At the ωB97M-V/C-PCM//B3LYP-D4 level, the oxidative attack of aqueous HO<sub>2</sub>⁻ on the Si–Ge bond of the SiF<sub>3</sub>–Ge(GeH<sub>3</sub>)<sub>3</sub> cluster model of SiGe (3 additional explicit water molecules, 1 M etchant, stepwise oxidation) (remark: this method missed its lab check; the change with temperature is unreliable; another path, with a much lower barrier, may be taken instead; ωB97M-V's barriers for Ge and SiGe are far above those from measured etch rates) shows a log10 of the Eyring rate per bond in s⁻¹ (80 °C, 1 mol/L of etchant) of 6.9.

At the ωB97M-V/C-PCM//B3LYP-D4 level, oxidation by aqueous peracetic acid (PAA) of the Ge–Ge bond in germanium modeled as a Ge(OH)F<sub>2</sub>–GeH<sub>3</sub> cluster (3 additional explicit water molecules, 1 M etchant, stepwise oxidation) (remark: this method missed its lab check; the change with temperature is unreliable; B3LYP-D4 and ωB97M-V disagree, so the saddle may be misplaced; ωB97M-V's barriers for Ge and SiGe are far above those from measured etch rates) shows a log10 of the Eyring rate per bond in s⁻¹ (80 °C, 1 mol/L of etchant) of -3.5.

According to LC-ωPBE-D3(BJ)/SMD//B3LYP-D4, the aqueous cleavage of the Zn-O bond of Zn(OH)(H2O)2-OZn(OH)(H2O)2 (a cluster model of an oxide of In, Ga, Zn or Sn, such as IGZO or ITO) by Cl⁻ (3 further explicit waters, etchant at 1 mol/L, a path on which the metal first binds the new group) (remark: this method missed its lab check; the metal has fewer neighbors than in many solids, so may react far more easily than its film; the metal may hold too few waters; ωB97M-V's barriers on metals are below measured ones; forms with a further bridge, which can be much lower, were left out) has a log10 of the Eyring rate per bond in s⁻¹ (25 °C, 1 mol/L of etchant) of 4.7.

According to PBE0-D3(BJ)/SMD//B3LYP-D4, Si–Si bond rupture by HF in an aqueous medium for silicon modeled as SiH<sub>3</sub>-SiH<sub>3</sub> (associative attack at 1 molar etchant, with 4 more water molecules included explicitly) (remark: this method missed its lab check; the change with temperature is unreliable; a structure keeps a stray imaginary mode) has a log10 of the Eyring rate per bond in s⁻¹ (80 °C, 1 mol/L of etchant) of -3.7.

According to ωB97M-V/C-PCM//B3LYP-D4, the cleavage of the Ti–O bond by aqueous OH⁻ in the TiF<sub>3</sub>-OTi(OH)<sub>3</sub> cluster model of TiO<sub>2</sub> (with 3 extra water molecules treated explicitly, 1 mol L⁻¹ etchant, via hydrolysis) (remark: this method missed its lab check; the change with temperature is unreliable; rough, as its top isn't a saddle; the metal has fewer neighbors than in many solids, so may react far more easily than its film; the metal may hold too few waters; ωB97M-V's barriers on metals are below measured ones; forms with a further bridge, which can be much lower, were left out) has a log10 of the Eyring rate per bond in s⁻¹ (80 °C, 1 mol/L of etchant) of 6.6.

According to LC-ωPBE-D3(BJ)/SMD//B3LYP-D4, the aqueous oxidation of the Si-Si bond of Si(OH)3-Si(OH)3 (a cluster model of silicon) by HO2⁻ (3 further explicit waters, etchant at 1 mol/L, multistep oxidation) (remark: this method missed its lab check; the change with temperature is unreliable) has a log10 of the Eyring rate per bond in s⁻¹ (80 °C, 1 mol/L of etchant) of 6.1.

According to r2SCAN-D4/SMD//B3LYP-D4, the aqueous cleavage of the Hf-O bond of Hf(OH)3-OAl(OH)2(H2O) (a cluster model of doped or mixed HfO2) by water (hydrolysis pathway, in pure water, 3 extra water molecules treated explicitly) (remark: this method missed its lab check; the change with temperature is unreliable; the metal has fewer neighbors than in many solids, so may react far more easily than its film; the metal may hold too few waters; ωB97M-V's barriers on metals are below measured ones; forms with a further bridge, which can be much lower, were left out) has a log10 of the Eyring rate per bond in s⁻¹ (80 °C, in pure water) of 5.1 and a log10 of the Eyring rate per bond in s⁻¹ (160 °C, in pure water) of 6.2.

According to LC-ωPBE-D3(BJ)/SMD//B3LYP-D4, the aqueous oxidation of the Si-Si bond of SiH2(OH)-SiF3 (a cluster model of silicon) by HO2⁻ (3 further explicit waters, etchant at 1 mol/L, multistep oxidation) (remark: this method missed its lab check; the change with temperature is unreliable; counts from a minimum that may not be reached) has a log10 of the Eyring rate per bond in s⁻¹ (80 °C, 1 mol/L of etchant) of 3.4.

According to r2SCAN-D4/SMD//B3LYP-D4, the H<sub>3</sub>PO<sub>4</sub>-facilitated reaction of water with SiH(SiH<sub>3</sub>)F-SiH<sub>3</sub> (a silicon cluster model) that breaks the Si–Si bond in aqueous solution (associative attack at 1 molar etchant, with 3 more water molecules included explicitly) (remark: this method missed its lab check; the change with temperature is unreliable) has a log10 of the Eyring rate per bond in s⁻¹ (80 °C, 1 mol/L of etchant) of -3.4 and a log10 of the Eyring rate per bond in s⁻¹ (160 °C, 1 mol/L of etchant) of -2.2.

According to PBE0-D3(BJ)/SMD//B3LYP-D4, the aqueous oxidation of the Si-H bond of SiH(SiH3)2-H (a cluster model of silicon) by HOCl (3 further explicit waters, etchant at 1 mol/L, one-step oxidation) (remark: this method missed its lab check; only the oxidant's O transfer was searched, and its Cl transfer may be much faster) has a log10 of the Eyring rate per bond in s⁻¹ (25 °C, 1 mol/L of etchant) of -6.6.

At the PBE0-D3(BJ)/SMD//B3LYP-D4 level, the aqueous cleavage of the Si-N bond of Si(NH2)(OH)2-NHSiH3 (a cluster model of silicon nitride) by F⁻ with NH4⁺ (3 further explicit waters, etchant at 1 mol/L, its parts already together, associative path) (remark: this method missed its lab check; the change with temperature is unreliable; probably overstates the barrier, as another protonated group would leave first; ωB97M-V's Si-N barriers are far below those from measured etch rates) shows a log10 of the Eyring rate per bond in s⁻¹ (80 °C, 1 mol/L of preassociated etchant) of 4.8.

According to r2SCAN-D4/SMD//B3LYP-D4, aqueous hydrolysis of the silicon–nitrogen bond by H2O in silicon nitride modeled as the Si(NH<sub>2</sub>)<sub>3</sub>-NH<sub>2</sub> cluster (1 additional explicit water molecule(s), neat water, associative pathway) (remark: this method missed its lab check; the change with temperature is unreliable; ωB97M-V's Si-N barriers are far below those from measured etch rates) has a log10 of the Eyring rate per bond in s⁻¹ (80 °C, in pure water) of 0.5 and a log10 of the Eyring rate per bond in s⁻¹ (160 °C, in pure water) of 1.4.